First-principles data

- AgAlO2 in P63/mmc, (10-10) surface, 5.0 Å film: DFT (PBEsol) calculated lowest direct bandgap 2.553 eV
- thallium gallium diselenide in I4/mcm, no. 140, (100)-oriented surface, film 8.0 angstroms in thickness: DFT (PBEsol) calculated lowest direct bandgap 0.980 eV
- KZnSb in P-6m2, no. 187, (11-20)-oriented surface, film 4.5 angstroms in thickness: optPBE-vdW calculated lowest direct bandgap 0.732 eV
- zirconium pyrophosphate in Pnnm, no. 58: HSE06 hybrid DFT calculated lowest direct bandgap 6.113 eV